First-principles data

formula & space group & functional & remark & result \\
\hline
Pb2ClF5 & I4mm & HSE06 & - & hole conductivity effective mass (directional harmonic mean) 0.765 m0 \\
IO4Sb3 & P4/mmm & PBEsol & - & hole conductivity effective mass (directional harmonic mean) 1.325 m0; Hill-averaged shear modulus GH 40.18 GPa; E_VRH 102.0 GPa; elastic modulus C11 156.6 GPa; elastic modulus C12 86.92 GPa \\
Rb2K2OBr2 & I4/mmm & r²SCAN & doubtful & hole conductivity effective mass (directional harmonic mean) 1.666 m0 \\
AgAlS2SnTe2 & C2 & BEEF-vdW & - & hole conductivity effective mass (directional harmonic mean) 0.794 m0; ΔH_mix relative to AgAlSnTe4 (I-4) and AgAlSnS4 (I-4) 17.56 meV per atom \\
In3Sb2Se6Y & Cm & r²SCAN & - & hole conductivity effective mass (directional harmonic mean) 0.987 m0 \\
KTlCu2BrCl3 & P1 & HSE06 & - & hole conductivity effective mass (directional harmonic mean) 1.441 m0; Hill-averaged shear modulus GH 3.34 GPa; E_VRH 8.81 GPa; largest normal-mode wavenumber at the simulation cell's Brillouin-zone center 383.3 cm^-1; νH 0.319; speed of sound (longitudinal, polycrystalline) 1.821 km/s \\
KLu2NbO6 & R3 & r2SCAN+D3(BJ)-ATM & doubtful & hole conductivity effective mass (directional harmonic mean) 2.576 m0 \\
I4KRb2Tl & P2/m & HLE16 & doubtful & hole conductivity effective mass (directional harmonic mean) 2.808 m0 \\
Cs2Ge2S4SeTe & P1 & WC & doubtful & hole conductivity effective mass (directional harmonic mean) 3.160 m0 \\
Cl4GaSTa & C2 & r2SCAN+rVV10 & - & hole conductivity effective mass (directional harmonic mean) 0.637 m0 \\
ordered MgSb1.25As0.75 & P1 & WC & - & hole conductivity effective mass (directional harmonic mean) 0.678 m0; ΔH_mix relative to MgSb2 (Pna21) and MgAs2 (Pna21) 5.176 meV per atom \\
Cd2Mg2STe3 & P3m1 & vdW-DF3-opt1 & - & hole conductivity effective mass (directional harmonic mean) 0.300 m0 \\
Bi2HfMgO6 & R3 & PBEsol & doubtful & hole conductivity effective mass (directional harmonic mean) 2.552 m0 \\
Ag2BeSe4Ti & I-42m & PBEsol & - & hole conductivity effective mass (directional harmonic mean) 2.241 m0; Hill-averaged shear modulus GH 11.29 GPa; E_VRH 32.02 GPa; elastic modulus C11 78.62 GPa; elastic modulus C12 61.58 GPa \\
As2BIn4PSb2 & Cm & HSE06 & - & hole conductivity effective mass (directional harmonic mean) 0.078 m0; ΔH_mix relative to In4BAs3Sb2 (Cm) and In4BP3Sb2 (Cm) 4.365 meV per atom \\
MgS3Sr2 & P-3m1 & vdW-DF-C09 & - & hole conductivity effective mass (directional harmonic mean) 0.489 m0 \\
KAlSi & P63/mmc & PBEsol & - & hole conductivity effective mass (directional harmonic mean) 0.237 m0; Hill-averaged shear modulus GH 24.20 GPa; E_VRH 58.82 GPa; elastic modulus C11 113.3 GPa; elastic modulus C12 35.13 GPa \\
ordered Hg0.5Zn0.5Se & I-42d & MS2 & - & hole conductivity effective mass (directional harmonic mean) 0.126 m0 \\
Ag2Au2CsP2Rb & C2 & rev-vdW-DF2 & - & hole conductivity effective mass (directional harmonic mean) 0.305 m0; ΔH_mix relative to RbCsAu4P2 (I-4m2) and RbCsAg4P2 (I-4m2) -8.270 meV per atom \\
lithium zinc arsenide (LiZnAs) & P4/nmm & N12 & - & hole conductivity effective mass (directional harmonic mean) 0.262 m0; Hill-averaged shear modulus GH 27.49 GPa; E_VRH 69.34 GPa; elastic modulus C11 128.8 GPa; elastic modulus C12 3.92 GPa \\
AsBa2HgSb & P21/m & r²SCAN & - & hole conductivity effective mass (directional harmonic mean) 0.137 m0 \\
SrZnOS & P63mc & PBEsol & - & hole conductivity effective mass (directional harmonic mean) 0.560 m0; Hill-averaged shear modulus GH 32.16 GPa; E_VRH 83.66 GPa; elastic modulus C11 120.6 GPa; elastic modulus C12 54.75 GPa \\
F6INa & R-3 & r2SCAN+D3(BJ)-ATM & - & hole conductivity effective mass (directional harmonic mean) 2.721 m0 \\
HfMg2O8SnZn2 & C2/m & HSE06 & doubtful & hole conductivity effective mass (directional harmonic mean) 1.190 m0 \\